Computed values

PBE0-D3(BJ)//ωB97X-D3(BJ) run on the gas-phase ion-pair formation e⁻ + GaBr3(NHMe2) → GaBr2(NHMe2)⁺ + Br⁻ + e⁻ (remark: not checked against measurements) finished: 0 K thermochemical limit for the reaction = 6.87 eV
B2GP-PLYP-D3(BJ)//ωB97X-D3(BJ) run on gas-phase dissociative electron attachment e⁻ + Al(OiPr) → Al + OiPr⁻ (remark: not checked against measurements) finished: 0 K thermochemical limit for the reaction = 3.36 eV
ωB97M-V//ωB97X-D3(BJ) run on dissociative attachment process e + PHCl2 → Cl + PHCl⁻ in the gas phase (remark: not checked against measurements) finished: 0 K thermochemical limit for the reaction = 1.92 eV
CCSD(T)//ωB97X-D3(BJ) run on the gas-phase dissociative ionization e⁻ + SiCl(OH)3 → Si(OH)3⁺ + Cl + 2 e⁻ (remark: not checked against measurements) finished: 0 K thermochemical limit for the reaction = 11.79 eV
PBE0-D3(BJ)//ωB97X-D3(BJ) run on the gas-phase ion-pair formation e⁻ + 2-C5F8 → CF3CFCCCF3⁺ + F⁻ + e⁻, parent molecule: octafluoro-2-pentyne (remark: not checked against measurements) finished: 0 K thermochemical limit for the reaction = 10.32 eV
PBE0-D3(BJ)//ωB97X-D3(BJ) run on dissociation of an isolated PClBr2 molecule into PBr2 and Cl⁻ upon capture of a free electron (remark: not checked against measurements) finished: 0 K thermochemical limit for the reaction = -0.34 eV
PBE0-D3(BJ)//ωB97X-D3(BJ) run on dissociation of an isolated SiH3I molecule into SiH2I and H⁻ upon capture of a free electron (remark: not checked against measurements) finished: 0 K thermochemical limit for the reaction = 3.02 eV
r2SCAN-D4//ωB97X-D3(BJ) run on dissociative attachment process e + PdOCl → Cl + PdO⁻ in the gas phase (remark: not checked against measurements) finished: 0 K thermochemical limit for the reaction = 1.70 eV
r2SCAN-D4//ωB97X-D3(BJ) run on the gas-phase dissociative ionization e⁻ + HfCp2F2 → HfCpF2 + Cp⁺ + 2 e⁻ (remark: not checked against measurements) finished: 0 K thermochemical limit for the reaction = 12.01 eV
PBE0-D3(BJ)//ωB97X-D3(BJ) run on gas-phase dissociative electron attachment e⁻ + InMe2Et → InMe2 + C2H5⁻ (remark: not checked against measurements) finished: 0 K thermochemical limit for the reaction = 2.73 eV
B2GP-PLYP-D3(BJ)//ωB97X-D3(BJ) run on reaction SiHFClBr(g) + e⁻ → SiHFBr⁺(g) + Cl⁻(g) + e⁻ (remark: not checked against measurements) finished: 0 K thermochemical limit for the reaction = 9.12 eV
PBE0-D3(BJ)//ωB97X-D3(BJ) run on dissociation of an isolated CFCl2Br molecule into CFCl2 and Br⁻ upon capture of a free electron (remark: not checked against measurements) finished: 0 K thermochemical limit for the reaction = -0.84 eV